First-principles data

tetragonal Sc₂TiInC in P4/mmm | DFT (r2SCAN) | permittivity at 633 nm (ε1) 14 | permittivity at 633 nm (ε2) 20
triclinic MgAg₆Ga in P1̄ | DFT (r2SCAN) | permittivity at 633 nm (ε1) -20 | permittivity at 633 nm (ε2) 8.4
Pd12CuBi3 in P4/mmm | DFT (r2SCAN) | permittivity at 633 nm (ε1) -6.2 | permittivity at 633 nm (ε2) 35
LaMgGa2Al2 in P-3m1 | DFT (r2SCAN) | permittivity at 633 nm (ε1) -8.7 | permittivity at 633 nm (ε2) 24
Cr5Pt3 in Cmmm | DFT (r2SCAN) | permittivity at 633 nm (ε1) 5.1 | permittivity at 633 nm (ε2) 23
tetragonal Ta₂FeCo₉ in P4/mmm | DFT (r2SCAN) | permittivity at 633 nm (ε1) 3.2 | permittivity at 633 nm (ε2) 40
monoclinic BaN in C2/m | r2SCAN+rVV10 | permittivity at 633 nm (ε1) 1.2 | permittivity at 633 nm (ε2) 3.2
Au5Sb4 in I4/m | r2SCAN+rVV10 | permittivity at 633 nm (ε1) -15 | permittivity at 633 nm (ε2) 22